{"compound": "VGaFe2", "space_group": "P4/mmm", "system": "on the lattice of VGaRu2", "method": "r2SCAN-L", "remark": "doubtful", "calculated energy gap [eV]": 0.0}
{"compound": "trigonal AlPSiS", "space_group": "P3m1", "method": "DD-RSH-CAM", "calculated energy gap [eV]": 2.1}
{"compound": "rhombohedral TiNbCuAl3", "space_group": "R3m", "method": "HISS", "calculated energy gap [eV]": 0.0}
{"compound": "orthorhombic Ga3PAsSb", "space_group": "Imm2", "method": "sX-LDA", "calculated energy gap [eV]": 0.7}
{"compound": "rhombohedral Ge3Si4", "space_group": "R3m", "method": "hybrid DFT (HSE06)", "calculated energy gap [eV]": 1.0}
{"compound": "monoclinic ordered In0.25Al0.75Sb0.5As0.5", "space_group": "Cm", "method": "B1WC", "calculated energy gap [eV]": 0.7}
{"compound": "hexagonal NbCuSe2", "space_group": "P63mc", "method": "DFT (PBEsol)", "calculated energy gap [eV]": 0.0}
{"compound": "Fe3Zn", "space_group": "Cmmm", "method": "optB86b-vdW+SOC", "remark": "doubtful", "calculated energy gap [eV]": 0.0}
{"compound": "cubic Au7Si", "space_group": "Fm-3m", "method": "DFT (PBEsol)", "calculated energy gap [eV]": 0.0}
{"compound": "orthorhombic ordered In0.8Ga0.2P0.8As0.2", "space_group": "Imm2", "system": "on the lattice of In4GaP4Sb", "method": "hybrid DFT (HSE06)", "calculated energy gap [eV]": 0.9}
{"compound": "orthorhombic ordered Mg0.25Cd0.75Te", "space_group": "Amm2", "method": "GLLB-SC", "calculated energy gap [eV]": 1.9}
{"compound": "monoclinic YRhNi2", "space_group": "C2/m", "method": "DFT (PBEsol)", "calculated energy gap [eV]": 0.0}
{"compound": "hexagonal MgNiP", "space_group": "P63/mmc", "method": "DFT (LDA)", "calculated energy gap [eV]": 0.0}
{"compound": "triclinic CuSeO3", "space_group": "P-1", "system": "at 6 GPa", "method": "HSE03", "remark": "not the ground state", "calculated energy gap [eV]": 2.8, "lab value": "CuSeO3 (phase not stated) at ambient pressure: band gap 3.9 eV"}
{"compound": "rhombohedral VTe2", "space_group": "R3m", "method": "r2SCAN+rVV10", "calculated energy gap [eV]": 0.0}
{"compound": "RbNaAl2Si2", "space_group": "P4mm", "method": "hybrid DFT (HSE06)", "calculated energy gap [eV]": 0.0}
{"compound": "rhombohedral Zn3Sn", "space_group": "R-3m", "method": "DFT (LDA)", "calculated energy gap [eV]": 0.0}
{"compound": "trigonal AcHgO6I", "space_group": "P312", "method": "B1WC", "calculated energy gap [eV]": 2.9}
{"compound": "MgZn2Cd3Se3Te3", "space_group": "Cm", "method": "HSE12", "calculated energy gap [eV]": 1.4}
{"compound": "ScTaIr2", "space_group": "Pm", "method": "hybrid DFT (HSE06)", "calculated energy gap [eV]": 0.0}
{"compound": "tetragonal RbMgP", "space_group": "P4/nmm", "method": "PBEsol+D3", "calculated energy gap [eV]": 1.7}
{"compound": "BaAg2SiTe3Se", "space_group": "Cm", "method": "hybrid DFT (HSE06)", "calculated energy gap [eV]": 1.1}
{"compound": "InGa2Al2Sb5", "space_group": "Imm2", "method": "rSCAN", "calculated energy gap [eV]": 0.8}
{"compound": "BaSrAg2P2", "space_group": "P-3m1", "system": "-3.6% biaxial strain in the (0001) plane, other dimensions held", "method": "hybrid DFT (HSE06)", "calculated energy gap [eV]": 0.3}